Ca2PCl [R-3m] | r2SCAN+rVV10 | shear modulus: 26 GPa | Young's modulus: 64 GPa
Pd4Se [P-421c] | r2SCAN+rVV10 | shear modulus: 42 GPa | Young's modulus: 115 GPa
cubic DyGa3 [Pm-3m, cubic] | DFT (r2SCAN) | shear modulus: 41 GPa | Young's modulus: 105 GPa
tetragonal LaSeF | DFT (r2SCAN) | shear modulus: 41 GPa | Young's modulus: 107 GPa
hexagonal ScPdSn [P-62m, hexagonal] | DFT (r2SCAN) | shear modulus: 53 GPa | Young's modulus: 137 GPa
orthorhombic Ca5Al2 [Ibam, orthorhombic] | DFT (r2SCAN) | shear modulus: 20 GPa | Young's modulus: 48 GPa
Fe6Ga2Al [P-3m1] | DFT (r2SCAN) | shear modulus: 44 GPa | Young's modulus: 121 GPa
tetragonal TiAuGa2 [P4/mmm, tetragonal] | DFT (r2SCAN) | shear modulus: 50 GPa | Young's modulus: 133 GPa
tetragonal CsHgIn6 [P4/mmm, tetragonal] | DFT (r2SCAN) | shear modulus: 17 GPa | Young's modulus: 44 GPa
B2 HfCo [Pm-3m] | DFT (r2SCAN) | shear modulus: 85 GPa | Young's modulus: 216 GPa
orthorhombic Y4HgTe3 [Cmmm, orthorhombic] | r2SCAN+rVV10 | shear modulus: 33 GPa | Young's modulus: 84 GPa
hexagonal ScHfPd6 [P63/mmc, hexagonal] | DFT (r2SCAN) | shear modulus: 77 GPa | Young's modulus: 203 GPa
monoclinic K2BeO2 [P21/c, monoclinic] | DFT (r2SCAN) | shear modulus: 14 GPa | Young's modulus: 36 GPa
rhombohedral Ni3InSnSe2 [R-3m, rhombohedral] | DFT-PBEsol | shear modulus: 39 GPa | Young's modulus: 102 GPa
orthorhombic CaZn10Al2 [Fmmm, orthorhombic] | DFT (r2SCAN) | shear modulus: 54 GPa | Young's modulus: 133 GPa
rutile GeO2 [P42/mnm] | DFT (r2SCAN) | shear modulus: 149 GPa | Young's modulus: 373 GPa [expt.: shear modulus = 150 GPa (tetragonal, isotropic average), Young's modulus = 378 GPa (tetragonal)]
cubic Rb2HgAsI6 [Fm-3m, cubic] | r2SCAN+rVV10 | shear modulus: 7 GPa | Young's modulus: 19 GPa
hexagonal YHfCoAs2 [P63mc, hexagonal] | DFT (r2SCAN) | shear modulus: 74 GPa | Young's modulus: 184 GPa
orthorhombic Ba2Sn2Bi [Immm, orthorhombic] | r2SCAN+rVV10 | shear modulus: 19 GPa | Young's modulus: 48 GPa
tetragonal Mn8Ir [I4/mmm, tetragonal] | DFT (r2SCAN) | shear modulus: 59 GPa | Young's modulus: 146 GPa
rhombohedral CdPb2As2 [R-3m, rhombohedral] | r2SCAN+rVV10 | shear modulus: 19 GPa | Young's modulus: 50 GPa
monoclinic LaY3Se6 [P21/m, monoclinic] | r2SCAN+rVV10 | shear modulus: 30 GPa | Young's modulus: 79 GPa
tetragonal CoSb2O6 [P42/mnm, tetragonal] | r2SCAN+U | shear modulus: 98 GPa | Young's modulus: 254 GPa
orthorhombic Rb2Pd3Se4 [Fddd, orthorhombic] | r2SCAN+rVV10 | shear modulus: 11 GPa | Young's modulus: 29 GPa